DFT results

## clean Co(0001), surface Co atom (bonded to 9 Co, and to N and Si of the adsorbate; 0.2 Å above the adsorbate-free surface's top heavy atom; one of 2 alike) beside reacted SiH(NMe2)3 (split into C6H18N3Si (on Co) and H (on Co)), coverage 1.19 per nm²
PBEsol ΔSCF on r2SCAN+rVV10 geometries results
remark: its lab check passed, but had no case like this; its calibration, in a metal, may not carry over; other products may be lower; about the mean of a spin-split line
E$_B$(Co 2p3/2) (E$_F$ = 0, calibrated to one experimental line): 778.27 eV

## CoSi$_2$(111) (bare, Si-Co-Si termination), surface Co atom (bonded to 7 Si, and to Cl of the adsorbate; 0.5 Å below the adsorbate-free surface's top heavy atom) beside reacted InCl3 (split into Cl2In (on Co and Si) and Cl (on Co and Si)), coverage 0.91 per nm²
RPBE ΔSCF on r2SCAN+rVV10 geometries results
remark: its lab check passed, but had no case like this; its calibration, in a metal, may not carry over; other products may be lower
E$_B$(Co 2p3/2) (E$_F$ = 0, calibrated to one experimental line): 778.35 eV